DFT results

compound; symmetry; functional; result
enargite-type copper selenophosphate; -; the study of doping limits (r2SCAN, against HSE06's band edges); "n-type doping limit below the conduction-band bottom 0.59 eV; p-type doping limit above the valence-band top -1.05 eV; higher doping limit 0.59 eV"
tetragonal ZnNa2GeTe4; I-4; the study of doping limits (r2SCAN, against HSE06's band edges); n-type doping limit below the conduction-band bottom 0.87 eV
orthorhombic Sc2Te3 (scandium sesquitelluride); Fddd; the study of doping limits (r2SCAN+rVV10, against HSE06's band edges); "n-type doping limit below the conduction-band bottom -0.63 eV; p-type doping limit above the valence-band top -0.33 eV"
tetragonal BeSe (beryllium selenide); P42/mnm; the study of doping limits (r2SCAN, against HSE06's band edges); "n-type doping limit below the conduction-band bottom 0.83 eV; p-type doping limit above the valence-band top -0.58 eV"
monoclinic AgY4Na3Se4S4; C2/m; the study of doping limits (r2SCAN, against HSE06's band edges); n-type doping limit below the conduction-band bottom 1.38 eV
triclinic LaSbI6; P1; the study of doping limits (r2SCAN+rVV10, against HSE06's band edges); n-type doping limit below the conduction-band bottom 0.86 eV
rhombohedral AgY4Na3Se2S6; R-3m; the study of doping limits (r2SCAN, against HSE06's band edges); n-type doping limit below the conduction-band bottom 1.34 eV
rhombohedral ordered Ga0.5Al0.5Sb0.5As0.5; R3m; the study of doping limits (r2SCAN+rVV10, against HSE06's band edges); "n-type doping limit below the conduction-band bottom -1.04 eV; p-type doping limit above the valence-band top -0.71 eV"
GaAlP2; R3m; the study of doping limits (r2SCAN, against HSE06's band edges); "n-type doping limit below the conduction-band bottom -0.45 eV; p-type doping limit above the valence-band top -0.29 eV; higher doping limit -0.29 eV"
tetragonal Ga4GeSb2Te; I-42m; the study of doping limits (r2SCAN, against HSE06's band edges); "n-type doping limit below the conduction-band bottom 0.46 eV; p-type doping limit above the valence-band top -0.04 eV"
K2PdAs2; Cmcm; the study of doping limits (r2SCAN+rVV10, against HSE06's band edges); n-type doping limit below the conduction-band bottom -0.33 eV
triclinic AlGa3In8As12; P1; the study of doping limits (r2SCAN, against HSE06's band edges); "n-type doping limit below the conduction-band bottom -0.93 eV; p-type doping limit above the valence-band top -0.47 eV"
tetragonal K3V(O2)4 (potassium tetraperoxovanadate(V)); I-42m; the study of doping limits (r2SCAN, against HSE06's band edges); n-type doping limit below the conduction-band bottom 1.37 eV
HgSi6O12; Cmc21; the study of doping limits (r2SCAN, against HSE06's band edges); n-type doping limit below the conduction-band bottom -0.14 eV
tetragonal NbNa3S4; P-421c; the study of doping limits (r2SCAN+rVV10, against HSE06's band edges); n-type doping limit below the conduction-band bottom 0.40 eV
monoclinic AgY4Na3Se6S2; P2/m; the study of doping limits (r2SCAN, against HSE06's band edges); "n-type doping limit below the conduction-band bottom 1.18 eV; p-type doping limit above the valence-band top 0.60 eV; lower doping limit 0.60 eV"
InS; I4/mmm; the study of doping limits (r2SCAN, against HSE06's band edges); "n-type doping limit below the conduction-band bottom -0.47 eV; p-type doping limit above the valence-band top 0.18 eV"
monoclinic W2ZnCaNa8N8; C2; the study of doping limits (r2SCAN, against HSE06's band edges); n-type doping limit below the conduction-band bottom 1.04 eV
rhombohedral Sn3Sr14As12; R3; the study of doping limits (r2SCAN+rVV10, against HSE06's band edges); "n-type doping limit below the conduction-band bottom 0.51 eV; p-type doping limit above the valence-band top -0.40 eV"
tetragonal Bi2Sr4O; I4mm; the study of doping limits (r2SCAN+rVV10, against HSE06's band edges); "n-type doping limit below the conduction-band bottom -0.59 eV; p-type doping limit above the valence-band top -0.55 eV"
tetragonal ordered HfPtSn0.5Ge0.5; I-42d; the study of doping limits (r2SCAN+rVV10, against HSE06's band edges); n-type doping limit below the conduction-band bottom -0.21 eV
CsAgTe; Cmcm; the study of doping limits (r2SCAN, against HSE06's band edges); n-type doping limit below the conduction-band bottom 1.00 eV
BaZnAsF; P4/nmm; the study of doping limits (r2SCAN+rVV10, against HSE06's band edges); n-type doping limit below the conduction-band bottom -0.30 eV
tetragonal AlNaTe2; I4/mcm; the study of doping limits (r2SCAN, against HSE06's band edges); n-type doping limit below the conduction-band bottom 0.83 eV